First-principles data

According to RPBE, a single Ru adatom on Co(0001) under 3% of biaxial compression (remark: the same calculation in r2SCAN+rVV10 missed its lab check on metal adatoms) has an energy of adsorption from the free atom (negative for stable adsorption) of -4.122 eV.

At the DD-r²SCAN + one-dimensional multiphonon theory with HSE06 coupling level, the Sn_Ga–V_N center in GaN (gallium mononitride) (spin state with total moment 1 μB for defect charge +1 and 0 μB for defect charge 0) (remark: a lower electronic state was found; from an extrapolated curve; such values missed their lab check badly, and real capture can be far faster) shows an electron capture cross-section σ_n at 300 K via direct multiphonon emission, defect charge q = +1 before capture of 3.7e-14 cm².

At the ωB97M-V/C-PCM//B3LYP-D4 level, the aqueous-phase reaction of HF, aided by H3O⁺, with the silicon nitride model compound Si(NHSiH3)2(NH2)-NH2 to break the Si–N bond (3 extra explicit H2O, [preassociated etchant] = 1 M, associative mechanism) (remark: this method missed its lab check; no saddle was found, so a constrained structure stands in for it) shows a free energy of the third transition state (Si-N bond breaking) with respect to the isolated reactants at 25 °C of -74.7 kJ/mol.

At the HSE06 level, Cl on O's site in amorphous In-Ga-Zn oxide (In:Ga:Zn = 1:1:2) (at an O site originally bonded to Ga at 1.90 Å, Zn at 2.08 Å, In at 2.09 Å, Zn at 2.25 Å, Fermi level at the conduction band minimum, against ½Cl2 and ½O2) (remark: a learned potential made the glass; not checked against measurements; one site in one model) shows a defect formation energy, q = +1 of 1.64 eV.

According to HSE06 on r²SCAN geometries, a Zn atom (bonded to 4 O and 1 H; to 4 O without the defect; 1.84 Å from the defect) at an O vacancy holding one H (charge -1; as H on metal; the missing O was bonded to 1 Ga and 3 Zn; nearest metals Zn at 1.8 Å, Zn at 1.9 Å, Zn at 2.0 Å, Ga at 3.0 Å and In at 3.3 Å) in InGaZnO4 in the amorphous state (remark: such values missed their lab check; a learned potential made the glass; it may ionize in a larger cell; metals trap two of the electrons, and in HSE06 such forms are almost never as stable as charge +1) has a ⁶⁷Zn NQCC (C_Q) of 21.8 MHz.

At the rev-vdW-DF2 level, CH3* + O* -> CH2* + OH* on Mo (111) (remark: this method missed its lab check) shows an E_TS − E_IS, with the reactants adsorbed separately as the initial state of 1.06 eV.

At the LAK on r²SCAN geometries level, a Ga atom (neighbours O at 1.85, 1.88, 1.89, 1.92 and 2.22 Å; nearest metal Ga at 2.80 Å; 4.99 Å from the defect) at an O vacancy (charge +1; the missing O was bonded to 3 Ga; nearest metals Ga at 1.6 Å, Ga at 2.8 Å, Ga at 2.9 Å, Ga at 3.2 Å and Ga at 3.3 Å) in Ga2O3 in the amorphous state (remark: a learned potential made the glass; this form is never the stable one in HSE06) shows a local s spin magnetization inside the PAW sphere of 0.004 electrons, a p-orbital spin population in the atom's PAW sphere of 0.003 electrons and an atomic d spin population ρ_d within the PAW radius of 0.001 electrons.

According to r²SCAN+rVV10, the etch step (*Si)2(*SiH)Ge(OH) + H2O(g) + H2O(g) → (*Si)(*SiH)Ge(OH)2 + *SiH + H2O(g) (H2O breaking the Ge-Si back bond, with a second H2O as the proton's relay) on Si0.5Ge0.5(100)-(2×1), with one H on each dimer atom (at the Ge that starts bonded to O at 1.81, Si at 2.40, Si at 2.41 and Si at 2.46 Å, whose 2.41 Å bond breaks, 1.22 nm² cell) (remark: this method missed its lab check on barriers; one random arrangement of the alloy) has an activation energy from the adsorbed state of 2.06 eV, a barrier height relative to the separated reactants of 1.03 eV and an energy barrier for the back reaction from the adsorbed product complex of 1.27 eV.

According to r²SCAN+rVV10, isolated Cu_ad on Ir(111) with a 1/4 ML O adlayer (remark: not checked against measurements; the added element's arrangement is assumed) has an E_d (hopping, easiest direction) of 0.304 eV.

According to r²SCAN+rVV10//rev-vdW-DF2, the reaction Al(N(CH3)2)Cl2* → AlCl2* + N(CH3)2* on Al/Sc-terminated Al3Sc(111) (remark: the same calculation in rev-vdW-DF2 missed its lab check) has an activation energy (E_a) relative to the adsorbed reactant state of 0.87 eV and a TS energy vs. gas-phase reactant of -1.26 eV.

At the TASK on r²SCAN geometries level, SiC (polytype 4H, P63mc) with 3.8×10²⁰ cm⁻³ of B impurities at 0.781% occupancy of the Si sublattice (r2SCAN cell dimensions of the dopant-free crystal, periodic neutral dopants, h site 4-fold coordinated by C, local point group 3m, spin-orbit effects excluded) (remark: not checked against measurements; another form is close in energy, and other methods may prefer it) shows a hole–dopant scattering potential (rms matrix element × cell volume) for states 0.31 Å⁻¹ apart and 0.06 eV from the band edge of 100 eV Å³.

At the transition-state theory on r²SCAN+rVV10 level, the reaction Ge-S + H2O → Ge-OH + H-S of one molecule with one Ge-S bond in GeS2 in the amorphous state (breaking one 2.14 Å bond picked so that both TS and product lie low in energy, where the target Ge has 3 bonds to S and the outgoing S has 2 to Ge meeting at 100°) (remark: not checked against measurements; a learned potential made the glass; the attacked bond doesn't fully break; no tunnelling or back reaction) shows a log10 of the attempt frequency in s⁻¹ at 25 °C, including the zero-point energy factor of 14.5, a common logarithm of the rate constant in s⁻¹ at T = 400 °C, given a molecule neighboring the bond of 4.4, a base-10 logarithm of the per-bond reaction rate in s⁻¹ under equilibrium with the gas phase (p = 1 bar, T = 400 °C) of 4.4, a log10 of the attempt frequency in s⁻¹ at 400 °C, including the zero-point energy factor of 13.7, a common logarithm of the rate constant in s⁻¹ at T = 900 °C, given a molecule neighboring the bond of 8.2 and a base-10 logarithm of the per-bond reaction rate in s⁻¹ under equilibrium with the gas phase (p = 1 bar, T = 900 °C) of 6.1.

According to r²SCAN+rVV10 with HSE06 band edges, Cr on In's site in zinc-blende InSb (F-43m) (in the growth that favours it most, with chemical potentials relative to the elements of -0.3 eV for Cr and -0.41 eV for In) (remark: an unsure finite-size correction; not checked against measurements) has a formation energy in the 0 charge state with the Fermi level at the valence band maximum of 1.42 eV, a formation energy in the -1 charge state with the Fermi level at the valence band maximum of 1.87 eV, a formation energy in the -2 charge state with the Fermi level at the valence band maximum of 2.87 eV and a formation energy with the Fermi level at midgap of 1.42 eV.

According to r²SCAN+rVV10, SiMe3(OH) adsorbed on fluorinated α-Al2O3(0001), with 15.3 bridging F per nm² (adsorbed without dissociation, 0.73/nm²) has a total Bader charge summed over the adsorbate atoms, net of nuclear charge of 0.02 e and a VL shift upon adsorption of -0.27 eV.

According to transition-state theory on ωB97M-V//r²SCAN+rVV10, bis(cyclopentadienyl)dimethylhafnium adsorbed on a full inhibitor layer of acetylacetone (enol) (bound by Hacac + OH* → C5H7O2* + H2O; 3.3 per nm²) on a-HfO2 with a surface OH coverage of 6.7 per nm² (1.19 nm² surface unit cell) (remark: not checked against measurements; one patch of a glass that a learned potential made; with estimated vibrations) has an activation energy for molecular desorption from the Arrhenius equation at 250 °C of 0.64 eV, a log10[k_des,mol (s⁻¹)] at 150 °C of 10.1, a log10[k_des,mol (s⁻¹)] at 250 °C of 11.6 and a log10[k_des,mol (s⁻¹)] at 350 °C of 12.6.

At the HSE06 ΔSCF on r²SCAN+rVV10 geometries level, a surface N atom (bonded to H and 3 Al; level with the adsorbate-free surface's top heavy atom) beside reacted H2O (split into OH (on Al) and H (on N)) on clean AlN(10-10) surface (at a coverage of 1.08/nm²) (remark: its lab check passed, but had no case like this; other products may be lower) shows a N 1s binding energy (referenced to the vacuum level of the adsorbate-free surface, calibrated to one measured line) of 402.25 eV and a ΔE_B(N 1s) relative to the substrate line of 1.13 eV.

At the harmonic transition-state theory on RPBE//rev-vdW-DF2 level, scission of SiCl2I* into SiCl2* and I* on the (100) face of the δ phase of Ni2Si terminated by Ni (axes b < a < c) shows a log10(k_rev/s⁻¹) at 300 °C, per site at unit coverages of 7.7.

According to r2SCAN, a Fe_Si center in sinoite (disilicon dinitride oxide) (global-minimum configuration found for each charge state) (remark: not checked against measurements) has a defect relaxation volume for q = 0 of 4.9 Å³.

According to r²SCAN+rVV10//rev-vdW-DF2, NH2 adsorbed on Ru(0001) precovered with 1.3 chd per nm² (1.59 nm² cell, chd: 1,3-cyclohexadiene) (remark: the same calculation in rev-vdW-DF2 missed its lab check on clean surfaces; the search may have missed a lower arrangement of the layer) has an E_f (vs. NH3(g), H2(g)) of -0.67 eV.

According to r²SCAN+rVV10, baddeleyite-type (P21/c) HfO2 with Al substituting 6.25% of the cations, dopant-compensating vacancies on 1.56% of the O sites and additional uncompensated vacancies on 1.56% of the O sites (cell and ions relaxed to zero stress, single Hf30Al2O62 SQS cell) has a ρ of 9.786 g/cm3 and an effective polar phonon frequency ω_eff of 348 cm-1.

According to ωB97M-V//ωB97X-D3(BJ), the gas-phase dissociation GaMe(NHtBu) → Ga(NHtBu) + CH3 (remark: not checked against measurements) has a BDE(0 K) of 1.08 eV.

At the a collision-limit estimate on r²SCAN-D4//PBE0-D3(BJ) level, the gas-phase reaction LaHCl2 → LaCl2 + H (remark: not checked against measurements) shows an upper-limit estimate of log10(k_∞ / s⁻¹) at T = 200 °C of -15.2, an upper-limit estimate of log10(k_∞ / s⁻¹) at T = 300 °C of -9.8 and an upper-limit estimate of log10(k_∞ / s⁻¹) at T = 400 °C of -6.0.

At the harmonic transition-state theory on optB88-vdW//rev-vdW-DF2 level, dissociation of adsorbed SiIOC(CH3)(CHC(CH3)(O)) into adsorbed SiOC(CH3)(CHC(CH3)(O)) and an adsorbed I atom on the Ni/Si-terminated (111) surface of NiSi (remark: the same calculation in rev-vdW-DF2 missed its lab check on barriers; the surface itself rearranges) shows a log10(k_rev/s⁻¹) at 300 °C, per site at unit coverages of 3.7.

At the harmonic transition-state theory on r²SCAN+rVV10//rev-vdW-DF2 level, the reaction Ti(CH3CH(CH3)O)4* → Ti(CH3CH(CH3)O)3* + CH3CH(CH3)O* on Si-terminated C54-TiSi2(111) precovered with 17.6 Ti per nm² (1.82 nm² surface supercell) (remark: the same calculation in rev-vdW-DF2 missed its lab check on clean surfaces' barriers; may include the slab's own magnetism; an adsorbed state may be short-lived; only an estimate, as no saddle converged; may be too fast, as any rise to the separated fragments isn't counted) shows a base-10 logarithm of the forward reaction rate constant in s⁻¹ at 200 °C of 10.7, a base-10 logarithm of the forward reaction rate constant in s⁻¹ at 300 °C of 11.0 and a base-10 logarithm of the forward reaction rate constant in s⁻¹ at 400 °C of 11.2.

According to r²SCAN-D4//ωB97X-D3(BJ), the gas-phase dissociation AlMeI → AlI + CH3 (remark: not checked against measurements) has a BDE(0 K) of 1.65 eV.

According to r²SCAN+rVV10, Si(OEt)4 adsorbed on Si(100)-(2×1), with one F on each dimer atom (adsorbed without dissociation, 0.85/nm²) (remark: at best metastable, as a reacted form is lower in r2SCAN+rVV10) has a surface distortion energy of 0.22 eV, an adsorbate preparation energy of 0.15 eV, an interaction energy of the strained adsorbate and surface in the distortion/interaction analysis of -0.95 eV and an E_c^nl contribution to E_ads of -0.57 eV.

At the transition-state theory on r²SCAN+rVV10 level, the reaction AlMe3 → AlMe2* + Me* (AlMe3 = trimethylaluminium) at a full inhibitor layer of acetic acid (bound by AcOH → C2H3O2* + ½ H2; 6.7 per nm²), less one molecule per cell, on bare (111) face of copper (at a gas pressure of 10 Pa, in a 1.48 nm² simulation cell) (remark: not checked against measurements; from a constrained structure, not a true saddle; the inhibitors move aside, over an unknown barrier; the true top may be higher; with estimated vibrations) shows a k_B T² d ln k/dT for the reaction from the adsorbed state at 250 °C of 0.84 eV, a log10 of the first-order pre-exponential factor for reaction of the adsorbed species in s⁻¹ at 250 °C of 13.1, a base-10 logarithm of the unimolecular rate constant from the adsorbed state in s⁻¹ at 250 °C of 5.0, a log10(k_rev/s⁻¹) at 250 °C of -4.2 and a log10 of the reactive sticking probability at 250 °C of -0.7.

According to HISS + one-dimensional multiphonon theory with HSE06 coupling, a Se_C center in 4H-carborundum (at the h site of C, total magnetic moment 0 μ_B for q = +2 and 1 μ_B for q = +1) (remark: from an extrapolated curve; near or past the s-wave limit, so it only shows fast capture; such values missed their lab check badly, and real capture can be far faster) has an electron capture cross-section σ_n at 300 K via direct multiphonon emission, defect charge q = +2 before capture of 1.7e-13 cm².

At the TASK on r²SCAN geometries level, SiC (polytype 3C, space group F-43m, dopant B, Si-site dopant occupancy 3.12%, concentration 1.5×10²¹ cm⁻³) (neutral dopants arranged periodically, fixed undoped r2SCAN cell, without spin-orbit interaction) (remark: not checked against measurements) shows a Fermi velocity relative to that of the undoped band, corrected for supercell zone folding of 1, a Bloch character of the unfolded band at the Fermi energy of 95 %, a projection of the band onto B atoms at the Fermi surface of 1.6 % and a band weight on replaced host atom (undoped, at FS) of 0.8 %.

At the r²SCAN+rVV10 level, layered hexagonal Al0.67Sc0.33N (layers constrained to be planar) co-doped with 2.08% Ti on the cation sublattice and 2.08% C on the anion sublattice (cell and ions relaxed to zero stress, single Al31Sc16TiCN47 SQS cell) shows a mean atomic charge of Al from Bader analysis of 2.51 e, a mean atomic charge of Sc from Bader analysis of 1.87 e, a mean atomic charge of Ti from Bader analysis of 1.94 e, a mean atomic charge of N from Bader analysis of -2.29 e and a mean atomic charge of C from Bader analysis of -2.18 e.

At the HSE06 on r²SCAN geometries level, P-4m2 Si3Ge doped with 1.5×10²¹ cm⁻³ N (4.17% of the Si sites) (ordered alloy, periodic array of neutral dopants, site beside 4 Si, at the undoped r2SCAN lattice, site symmetry m, no spin-orbit coupling) (remark: not checked against measurements; another form is close in energy, and other methods may prefer it; one dopant per cell can't show mixed charge states) shows a host-band free-carrier density normalised to the dopant density of 0.00.

At the ωB97M-V/SMD//B3LYP-D4 level, the first transition state in the aqueous cleavage of the Si-O bond of Si(OH)3-OSiH3 (a cluster model of SiO2) by water (helped by ethylenediamine) (3 further explicit waters, etchant at 1 mol/L, associative path; at this point: Si-O forms and 2 H transfers) shows a Wiberg index of the scissile Si–O bond to the leaving group of 0.61, a q_IAO(central Si) of 1.86 e, an IAO charge q(O) of the leaving atom of -1.03 e and a Wiberg index of the developing Si···O bond of 0.29.